First-principles data

Er2Hg3Ga (space group #156) / DFT (r2SCAN) (remark: 4f moments left out) / magnetization M 0.0 Bohr magnetons per atom
ordered K1.5Na1.5Bi (space group #129) / r2SCAN+rVV10, Reuss's bound at 300 K / KR (300 K, r2SCAN+rVV10) 15.5 GPa